hexagonal LaAlGe [P6_3/mmc] | r²SCAN | unscreened Drude plasma frequency ħω_p 2.75 eV | minimum unscreened ħω_p over polarizations 2.36 eV | energy of the lowest-lying plasmon 13.66 eV | negative of the ratio of the real to the imaginary part of the permittivity at 633 nm 0.14 | solar absorptance of an opaque sample 45 % | luminous transmittance T_lum for a 10 nm thin film 34 %
monoclinic NiSnP [P2_1/c] | r²SCAN | unscreened Drude plasma frequency ħω_p 2.11 eV | minimum unscreened ħω_p over polarizations 1.68 eV | energy of the lowest-lying plasmon 17.85 eV | solar absorptance of an opaque sample 43 % | luminous transmittance T_lum for a 10 nm thin film 14 % | width of the hyperbolic region 0.00 eV
monoclinic La4Ru3C5 [C2/m] | r²SCAN | unscreened Drude plasma frequency ħω_p 1.86 eV | minimum unscreened ħω_p over polarizations 1.03 eV | energy of the lowest-lying plasmon 10.58 eV | solar absorptance of an opaque sample 50 % | luminous transmittance T_lum for a 10 nm thin film 31 % | width of the hyperbolic region 0.00 eV
ZrPd14Au [P4/mmm] | r²SCAN | unscreened Drude plasma frequency ħω_p 4.42 eV | minimum unscreened ħω_p over polarizations 3.86 eV | energy of the lowest-lying plasmon 8.23 eV | negative of the ratio of the real to the imaginary part of the permittivity at 633 nm 0.62 | solar absorptance of an opaque sample 31 % | luminous transmittance T_lum for a 10 nm thin film 24 %
NbRuB [P-62m] | r²SCAN | unscreened Drude plasma frequency ħω_p 3.92 eV | minimum unscreened ħω_p over polarizations 2.26 eV | solar absorptance of an opaque sample 44 % | luminous transmittance T_lum for a 10 nm thin film 14 % | width of the hyperbolic region 0.00 eV | average interband ε₂ between 800 and 2500 nm 26
cubic SrCa3Cu [Pm-3m] | r²SCAN | unscreened Drude plasma frequency ħω_p 3.17 eV | energy of the lowest-lying plasmon 4.21 eV | spectral width of the transmission window above the plasmon 0.00 eV | negative of the ratio of the real to the imaginary part of the permittivity at 633 nm 1.2 | solar absorptance of an opaque sample 34 % | luminous transmittance T_lum for a 10 nm thin film 55 %
hexagonal YNi2Ga3 [P6/mmm] | r²SCAN | unscreened Drude plasma frequency ħω_p 5.02 eV | minimum unscreened ħω_p over polarizations 4.96 eV | energy of the lowest-lying plasmon 14.92 eV | solar absorptance of an opaque sample 44 % | luminous transmittance T_lum for a 10 nm thin film 31 % | width of the hyperbolic region 0.00 eV
hexagonal GaTaSe2 [P-6m2] | r²SCAN | unscreened Drude plasma frequency ħω_p 3.41 eV | minimum unscreened ħω_p over polarizations 3.03 eV | energy of the lowest-lying plasmon 19.81 eV | solar absorptance of an opaque sample 57 % | luminous transmittance T_lum for a 10 nm thin film 42 % | width of the hyperbolic region 0.00 eV
LaInSn6 [P4/mmm] | r²SCAN | unscreened Drude plasma frequency ħω_p 5.23 eV | minimum unscreened ħω_p over polarizations 5.02 eV | energy of the lowest-lying plasmon 12.99 eV | negative of the ratio of the real to the imaginary part of the permittivity at 633 nm 0.80 | solar absorptance of an opaque sample 23 % | luminous transmittance T_lum for a 10 nm thin film 13 %
tetragonal Mg4NiPt3 [I4/mmm] | r²SCAN | unscreened Drude plasma frequency ħω_p 6.51 eV | minimum unscreened ħω_p over polarizations 5.45 eV | energy of the lowest-lying plasmon 15.58 eV | negative of the ratio of the real to the imaginary part of the permittivity at 633 nm 0.72 | solar absorptance of an opaque sample 28 % | luminous transmittance T_lum for a 10 nm thin film 28 %
Hf2ZrSn [P4/mmm] | r²SCAN | unscreened Drude plasma frequency ħω_p 3.81 eV | minimum unscreened ħω_p over polarizations 3.74 eV | energy of the lowest-lying plasmon 17.04 eV | negative of the ratio of the real to the imaginary part of the permittivity at 633 nm 0.44 | solar absorptance of an opaque sample 40 % | luminous transmittance T_lum for a 10 nm thin film 31 %
tetragonal TiZn2Ga [P4/mmm] | r²SCAN | unscreened Drude plasma frequency ħω_p 4.78 eV | minimum unscreened ħω_p over polarizations 4.37 eV | energy of the lowest-lying plasmon 14.85 eV | solar absorptance of an opaque sample 49 % | luminous transmittance T_lum for a 10 nm thin film 24 % | width of the hyperbolic region 0.00 eV
cubic Mg3Co4Si4 [I-43m] | r²SCAN | unscreened Drude plasma frequency ħω_p 3.33 eV | energy of the lowest-lying plasmon 17.56 eV | solar absorptance of an opaque sample 52 % | luminous transmittance T_lum for a 10 nm thin film 30 % | average interband ε₂ between 800 and 2500 nm 25
orthorhombic Ti2Co [Cmcm] | r²SCAN | unscreened Drude plasma frequency ħω_p 2.47 eV | minimum unscreened ħω_p over polarizations 2.30 eV | energy of the lowest-lying plasmon 10.95 eV | solar absorptance of an opaque sample 41 % | luminous transmittance T_lum for a 10 nm thin film 19 % | width of the hyperbolic region 0.00 eV
monoclinic Mg5Zn4 [C2/m] | r²SCAN | unscreened Drude plasma frequency ħω_p 6.71 eV | minimum unscreened ħω_p over polarizations 5.66 eV | energy of the lowest-lying plasmon 11.43 eV | negative of the ratio of the real to the imaginary part of the permittivity at 633 nm 1.0 | solar absorptance of an opaque sample 18 % | luminous transmittance T_lum for a 10 nm thin film 16 %
CuAu II | r²SCAN | unscreened Drude plasma frequency ħω_p 7.53 eV | minimum unscreened ħω_p over polarizations 7.43 eV | negative of the ratio of the real to the imaginary part of the permittivity at 633 nm 1.2 | solar absorptance of an opaque sample 22 % | luminous transmittance T_lum for a 10 nm thin film 41 % | width of the hyperbolic region 0.00 eV
tetragonal Ca2Ni3RhGa4 [P-4m2] | r²SCAN | unscreened Drude plasma frequency ħω_p 4.37 eV | minimum unscreened ħω_p over polarizations 3.71 eV | energy of the lowest-lying plasmon 13.50 eV | negative of the ratio of the real to the imaginary part of the permittivity at 633 nm 0.68 | solar absorptance of an opaque sample 33 % | luminous transmittance T_lum for a 10 nm thin film 31 %
Pd6GaSn2 [P-62m] | r²SCAN | unscreened Drude plasma frequency ħω_p 5.64 eV | minimum unscreened ħω_p over polarizations 5.54 eV | energy of the lowest-lying plasmon 17.58 eV | solar absorptance of an opaque sample 41 % | luminous transmittance T_lum for a 10 nm thin film 20 % | width of the hyperbolic region 0.00 eV
tetragonal BaAg4Sb2 [P4_2/mnm] | r²SCAN | unscreened Drude plasma frequency ħω_p 2.80 eV | minimum unscreened ħω_p over polarizations 2.36 eV | energy of the lowest-lying plasmon 11.23 eV | solar absorptance of an opaque sample 52 % | luminous transmittance T_lum for a 10 nm thin film 24 % | width of the hyperbolic region 0.00 eV
rhombohedral RuRh2IrGa4 [R-3m] | r²SCAN | unscreened Drude plasma frequency ħω_p 5.22 eV | minimum unscreened ħω_p over polarizations 5.06 eV | energy of the lowest-lying plasmon 19.82 eV | solar absorptance of an opaque sample 47 % | luminous transmittance T_lum for a 10 nm thin film 26 % | width of the hyperbolic region 0.00 eV
Pd2PtAu [R-3m] | r²SCAN | unscreened Drude plasma frequency ħω_p 6.08 eV | minimum unscreened ħω_p over polarizations 5.17 eV | negative of the ratio of the real to the imaginary part of the permittivity at 633 nm 0.74 | solar absorptance of an opaque sample 27 % | luminous transmittance T_lum for a 10 nm thin film 21 % | width of the hyperbolic region 0.00 eV
tetragonal RhGe2 [I4/mcm] | r²SCAN | unscreened Drude plasma frequency ħω_p 5.59 eV | minimum unscreened ħω_p over polarizations 4.85 eV | energy of the lowest-lying plasmon 18.57 eV | negative of the ratio of the real to the imaginary part of the permittivity at 633 nm 0.08 | solar absorptance of an opaque sample 42 % | luminous transmittance T_lum for a 10 nm thin film 24 %
rhombohedral Sc4Pd3Ge [R-3m] | r²SCAN | unscreened Drude plasma frequency ħω_p 4.79 eV | minimum unscreened ħω_p over polarizations 4.30 eV | energy of the lowest-lying plasmon 12.71 eV | negative of the ratio of the real to the imaginary part of the permittivity at 633 nm 0.25 | solar absorptance of an opaque sample 45 % | luminous transmittance T_lum for a 10 nm thin film 48 %
Ti4AlSnC2 [P-6m2] | r²SCAN | unscreened Drude plasma frequency ħω_p 3.80 eV | minimum unscreened ħω_p over polarizations 2.67 eV | energy of the lowest-lying plasmon 16.40 eV | solar absorptance of an opaque sample 48 % | luminous transmittance T_lum for a 10 nm thin film 27 % | width of the hyperbolic region 0.00 eV